Calculated properties

With DFT-PBEsol, we obtain for the (1 0 0) face of Rh3BSn in I4/mcm (8.6 Å film) a work function of 4.4 eV.

With DFT-PBEsol, we obtain for the (10-11) face of Cd2Th in P6/mmm (15.9 Å film) a work function of 3.8 eV.

Calculations on the (0001) face of niobium digermanide (NbGe2) in P6_422 (13.5 Å film) with WC+SOC yield a work function of 4.3 eV.

Calculations on the (10-10) face of Bi2NiAu in P-3m1 (11.3 Å film) with DFT-PBEsol yield a work function of 4.2 eV.

With BEEF-vdW, we obtain for the (11-20) surface of HfZrB4 in P6/mmm (4.7 Å film) a work function of 4.3 eV.

With DFT-HSE06, we obtain for the (1 0 0) face of BiSrBaF2 in I4mm (6.2 Å film) a work function of 2.7 eV.

Calculations on the (1 0 1) face of Ru3VGe2 in P4/mmm (11.3 Å film) with DFT-HSE06 (remark: doubtful) yield a work function of 4.4 eV.

With DFT-HSE06, we obtain for the (010) surface of TiTaPtAl3 in Amm2 (11.6 Å film) a work function of 4.2 eV.

With DFT-PBEsol, we obtain for the (1 0 0) face of Cu2BaSb2 in P4/nmm (4.6 Å film) a work function of 3.6 eV.

Calculations on the (11-20) face of copper disulfide (CuS2) in R-3m (12.7 Å film) with SOGGA yield a work function of 5.0 eV.

With DFT-r2SCAN, we obtain for the (0 0 1) face of Sn6Co4Ca in I-42m (13.9 Å film) a work function of 4.6 eV.

Calculations on a (110)-cut slab of NiRh4Ir4 (about 11 Å thick (on the ordered crystal's own axes), with Pd for the outermost Ir) with HISS yield a work function of 5.1 eV.

With DFT-PBEsol, we obtain for the (1 1 0) face of IrCrVSi in F-43m (8.2 Å film) a work function of 4.8 eV.

With DFT-r2SCAN, we obtain for the (0001) surface of PdCu3Ga3 in P63/m (4.2 Å film) a work function of 4.7 eV.

Calculations on the (1 0 0) face of InPt2Y2 in P4/mbm (7.7 Å film) with SCAN+rVV10 yield a work function of 3.4 eV.

Calculations on the (0 1 0) face of manganese tetraboride (MnB4) in Pnnm (16.0 Å film) with DFT-r2SCAN (remark: doubtful) yield a work function of 5.7 eV.

With optB88-vdW, we obtain for the (1 0 1) face of PtTe in P4_2/mmc (10.2 Å film) a work function of 5.1 eV.

Calculations on the (1 0 0) face of AlWO4 in Cmmm (15.9 Å film) with optB86b-vdW (remark: doubtful) yield a work function of 7.1 eV.

Calculations on the (11-20) face of PdPtLa2 in R-3m (8.4 Å film) with DFT-r2SCAN yield a work function of 3.2 eV.

Calculations on the (1 0 0) face of NiMoSrP2 in I-4m2 (7.8 Å film) with BLYP yield a work function of 3.6 eV.

With rev-vdW-DF2, we obtain for the (0001) face of Zn2IrGe in P6_3/mmc (8.2 Å film) a work function of 4.1 eV.

Calculations on the (0 0 1) face of Ni2Nb in I4/mmm (3.9 Å film) with DFT-HSE06 yield a work function of 5.0 eV.

With DFT-r2SCAN, we obtain for the (10-10) face of Au2NiMg4 in R-3m (3.9 Å film) a work function of 3.6 eV.

Calculations on the (0 0 1) face of HfAs in Cmcm (10.9 Å film) with HISS yield a work function of 2.9 eV.

With DFT-PBEsol, we obtain for the (1 1 0) face of HfScN2 in P4/mmm (6.7 Å film) a work function of 2.2 eV.

With DFT-HSE06, we obtain for a (0001)-cut slab of Pd3Hf (about 12 Å thick, with Ag for the outermost Pd) a work function of 4.8 eV.

Calculations on the (11-20) face of Sc2Y3 in R-3m (5.1 Å film) with DFT-HSE06 yield a work function of 3.1 eV.

Calculations on a (11-20)-cut slab of CuSr (about 8 Å thick) with OFR2 yield a work function of 2.8 eV.

With DFT-r2SCAN, we obtain for the (10-10) surface of MgAl2B6 in P6/mmm (18.2 Å film) a work function of 5.1 eV.

With HSE06+D3(BJ), we obtain for an ultrathin sheet of nickel(II) selenide (NiSe) in R-3m (2 layers) a work function of 5.0 eV.

With DFT-PBEsol, we obtain for the (1 0 0) face of In4PAs2Sb in I-42m (12.3 Å film) a work function of 4.7 eV.

With DFT-PBEsol, we obtain for the (0 0 1) face of Al3Fe2 in I4/mmm (7.1 Å film) a work function of 3.3 eV.